DFT results

| Formula | Symmetry | Case | Theory | Remark | Result |
|---|---|---|---|---|---|
| gas-phase reaction [AlMe2(NH2)]2 → 2 AlMe2(NH2) | - | - | CCSD(T)//PBE0-D3(BJ) | not checked against measurements | dissociation enthalpy at 298 K 234.4 kJ/mol |
| Co(0001) with a terrace I coverage of 4.8 nm⁻² | - | etch step *CoI + *I → CoI2(g) (the Co is an adatom, and takes I from the terrace), 0.84 nm^2 surface supercell | rev-vdW-DF2//r2SCAN+rVV10 | not checked against measurements; another form of the site takes a further ligand with no barrier; other bonds change too | activation energy referenced to the starting configuration of the path 0.03 eV; backward barrier from the adsorbed product state 0.02 eV |
| In on W's site in free-standing monolayer 2H-WSe2 | - | - | r2SCAN+rVV10 | - | stable charge state at midgap Fermi level 0.00 e |
| polar orthorhombic (Pca21) HfO2 | - | clamped to the polar phase's (011) plane at -2% biaxial strain, in its own lowest orientation | DFT-LDA | not checked against measurements | short lattice constant of the pseudocubic cell 4.984 Å; second-longest pseudocubic lattice parameter 4.988 Å; longest pseudocubic lattice constant 5.079 Å |
| gas-phase electron-impact dissociative ionization e + CoF₂Cl → CoF₂⁺ + Cl + 2e | - | - | ωB97M-V//ωB97X-D3(BJ) | not checked against measurements | 0 K thermochemical threshold energy 13.12 eV |
| gaseous RuMe⁺ | - | quintet, cation of: methylruthenium | ωB97X-D3(BJ) | a ground state's spin is unsure | Hirshfeld charge on Ru 0.91 e; total Hirshfeld charge of the methyl group 0.09 e; Hirshfeld spin on Ru 3.66; Hirshfeld spin population on CH₃ 0.34 |
| [InCl(H₂O)₅]2+ = [InCl(OH)(H₂O)₄]+ + H+ (aqueous) | - | - | ωB97M-V/SMD//B3LYP-D4 with no outer waters and a literature proton hydration energy | this method missed its lab check; the method's mean absolute error on like measurements is 4.1 log units | ionisation constant pKa at 25 °C 0.4; standard molar Gibbs energy of reaction at 25 °C 2.2 kJ/mol |
| hexagonal elemental ruthenium (Ru) | P6₃/mmc | - | r²SCAN | - | unrelaxed bulk modulus (homogeneous strain, fixed internal coordinates) 339 GPa |
| In-Ga-Zn oxide (amorphous, 1:1:2 metal atomic ratio) | - | O atom (neighbours Ga at 1.91 Å (which has 5 O), Zn at 2.08 Å (4 O), Zn at 2.09 Å (4 O), In at 2.21 Å (6 O); 2.25 Å from the defect) at an O vacancy (charge +2; the missing O was bonded to 1 In, 1 Ga and 2 Zn; nearest metals Zn at 1.7 Å, In at 2.3 Å, Ga at 2.5 Å, Zn at 3.1 Å and Zn at 3.3 Å) | r2SCAN with half a core hole | such values missed their lab check; a learned potential made the glass; includes a lasting rearrangement of the glass | O K-edge absorption onset shift relative to the same atom without the defect 0.12 eV; O K-edge XANES centroid shift (same atom, with defect minus without) -0.25 eV |
| atomic hydrogen adsorbed on molybdenum (321) with carbon preadsorbed at 7.2 atoms/nm² | - | cell cross-section 1.11 nm^2 | RPBE//rev-vdW-DF2 | the same calculation in rev-vdW-DF2 missed its lab check on clean surfaces; the surface itself rearranges | E_form (ref. H₂(g)) -0.50 eV; change in adsorbate binding energy from the clean surface (positive = weakened, negative = strengthened) 0.19 eV |
| solid palladium 2,4-pentanedionate (Pd(C5H7O2)2) | - | molecular solid, P21/c, 2 f.u. per primitive cell | rev-vdW-DF2 | this method missed its lab check on differences between like compounds; this functional's sublimation energies depend on the pseudopotentials | electronic sublimation energy (no vibrational corrections) 126.8 kJ/mol; enthalpy change on sublimation at 298 K 120.7 kJ/mol; intermolecular cohesive energy (molecules fixed in their crystal conformation) 135.1 kJ/mol; energy change upon gas-phase geometry optimization of a molecule extracted from the crystal -8.3 kJ/mol |
| gas-phase reaction InH2(tBu) → InH + isobutane | - | - | CCSD(T)//PBE0-D3(BJ) | not checked against measurements | enthalpy of reaction at 298 K -46.9 kJ/mol |
| CH₄ on Cl-terminated Si₀.₅Ge₀.₅(100)-(2×1), with one Cl per dimer atom | - | molecularly adsorbed at 0.82 per nm² | r2SCAN+rVV10 | one random arrangement of the alloy | Q_Bader(adsorbate), net 0.00 e; vacuum level shift upon adsorption -0.01 eV |
| isolated neutral S–Ca atom pair | - | unrestricted formalism, lowest electronic state obtained | scalar-relativistic r2SCAN | - | number of excess majority-spin electrons at a distance of 0.45 Å 2; number of excess majority-spin electrons at a distance of 0.5 Å 2; number of excess majority-spin electrons at a distance of 0.6 Å 2; number of excess majority-spin electrons at a distance of 0.7 Å 4; number of excess majority-spin electrons at a distance of 0.9 Å 2; number of excess majority-spin electrons at a distance of 1 Å 2 |
| La/F co-substituted polar orthorhombic ZrO₂, La at 12.5% of the cation sublattice and F at 6.25% of the anion sublattice | - | σ = 0, Zr₂₈La₄O₆₀F₄ SQS (one configuration), lowest path found for P reversal of 32 f.u., no constraint on the path | r2SCAN+rVV10 | - | cell volume per cation at the saddle point 35.79 Å³; calculated E_g (at the transition state) 4.4 eV |
| H loss from cyclic C(CHCH)CHCHCHCH* to cyclic C(CHC)CHCHCHCH* and adsorbed H on Al-terminated RuAl(100) | - | - | optB88-vdW//rev-vdW-DF2 | not checked against measurements | reaction energy for separately adsorbed reactants and products 0.79 eV |
| dissociation of InOBr into InBr and O in the gas phase | - | - | PBE0-D3(BJ)//ωB97X-D3(BJ) | not checked against measurements | ΔE_diss(0 K) 2.11 eV |
| cubic columbium (Nb) | Im3̄m | unsupported (111) film with a thickness of 0.67 nm, made, 7-layer slab | PBEsol on rescaled r2SCAN geometries | functionals differ widely on its moments | max. site magnetic moment 0.00 μB |
| free-standing Hf₀.₅Zr₀.₅O₂ slab (parent phase: polar orthorhombic Pca21, orientation: (100), cation layers: 6) | - | P ∥ c, alternating Hf/Zr planes, 1 HCl(ads)/26 Å² on each face | one-shot HSE06 on r2SCAN+rVV10 orbitals and geometries | not checked against measurements; sensitive to the arrangement of H; the k-mesh can miss a band edge | ionisation energy of the positively polarised face 8.23 eV; E_vac − E_VBM at the negative polar surface 8.45 eV; electron affinity of the positive polar surface 3.31 eV; χ (P⁻ surface) 3.53 eV; calculated E_g (counting any surface states) 4.9 eV |
| Mo(HF)N on β-Mo₂N(001) with both Mo and N atoms in the terminating layer | - | - | r2SCAN+rVV10//rev-vdW-DF2 | the same calculation in rev-vdW-DF2 missed its lab check; some starts fell apart, so it may be short-lived | ΔE_form (ref. Mo(s), HF(g), NH₃(g), H₂(g)) 0.61 eV |
| diamond cubic elemental silicon | - | pair made of an interstitial O atom and an interstitial O atom, most stable geometry for each charge state | r²SCAN | - | relaxation volume ΔV_rel of the 0 charge state 19.8 Å³; slope of the defect formation energy versus biaxial strain in the (001) plane (tensile positive) for charge state 0 -152 meV/%; minimum ∂E_form/∂ε over orientations, uniaxial tension along [110] with lateral relaxation, charge state 0 -150 meV/%; highest slope of formation energy vs. tensile strain among defect orientations, uniaxial stress along [110], charge 0 9 meV/% |
| CH₃N(CH₃)CH₂CHCH₂ adsorbed on NiSi(111) exposing both Ni and Si atoms | - | - | r2SCAN+rVV10//rev-vdW-DF2 | the same calculation in rev-vdW-DF2 missed its lab check on binding energies | adsorption Gibbs free energy ΔG_ads(T, p) at T = 200 °C and p = 10 Pa, harmonic approximation -1.11 eV; adsorption Gibbs free energy ΔG_ads(T, p) at T = 300 °C and p = 10 Pa, harmonic approximation -0.79 eV; adsorption Gibbs free energy ΔG_ads(T, p) at T = 400 °C and p = 10 Pa, harmonic approximation -0.47 eV |
| gaseous ZnMe(OiPr) | - | - | PBE0-D3(BJ) | - | dipole moment 1.24 D; ε_HOMO -7.17 eV; calculated E_LUMO − E_HOMO 6.71 eV; zero-point correction 349.6 kJ/mol; standard molar entropy at 298 K 396 J/(mol K); ω of the strongest IR band (harmonic) 1198 cm^-1 |
| amorphous SiO₂ with F (rearranged, 2.8 HF adsorbed per nm²) | - | 1.45 nm^2 surface supercell | r2SCAN+rVV10 | a rebuilt layer, which a real surface needn't reach; from a provisional projection; one patch of a glass that a learned potential made | ⟨ICOHP⟩ of intact Si–O back bonds, before modification, surface Si sites taking up 1 added F -9.03 eV; mean ICOHP of remaining silicon–oxygen back bonds after the modification at surface Si attached to 1 added F -9.22 eV |